crystal  space group  system  theory  remark  surface energy [J/m²]
Ti2C  P-3m1  (10-10) surface, 10.5 Å film  r2SCAN+rVV10  -  2.94
Au3GaSn  P21/m  (010)-oriented surface, film thickness 8.4 Å  r2SCAN+SOC  doubtful: it includes the strain energy of another functional's geometry  0.74
Ti3IrCo2  P-3m1  (10-10)-oriented surface, film thickness 7.3 Å  r2SCAN meta-GGA  doubtful  2.59
PtIn5  I4/mcm  (110) surface, 3.5 Å film  vdW-DF-C09  doubtful: it includes the strain energy of another functional's geometry  0.86
Ni3P  Cmcm  (001) surface, 9.9 Å film  r2SCAN+rVV10  -  2.44
MnIr2Ni6  P-1  (001)-oriented surface, film thickness 16.2 Å  DFT (PBEsol)  not the ground state  2.77
HfNb2N  P4/nmm  (100)-oriented surface, film thickness 6.5 Å  DFT (PBEsol)  -  2.65
wolframite-type GaNbO4  -  (010)-oriented surface, film thickness 16.7 Å  HISS+SOC  doubtful: it includes the strain energy of another functional's geometry  1.29
Zr3Rh2AuAl3  P-62m  (10-10) surface, 6.3 Å film  HSE06 hybrid DFT  doubtful: it includes the strain energy of another functional's geometry  2.15
In2MnZr2Se6  C2/m  (010)-oriented surface, film thickness 11.3 Å  SevenNet-0 (machine-learned potential)  -  0.54
Co4Pt5Zn  P4/mmm  (110)-oriented surface, film thickness 5.7 Å  HSE06 hybrid DFT  doubtful: it includes the strain energy of another functional's geometry  1.82
MoFePtNi  I-4m2  (100)-oriented surface, film thickness 7.2 Å  AM05  doubtful: it includes the strain energy of another functional's geometry  2.97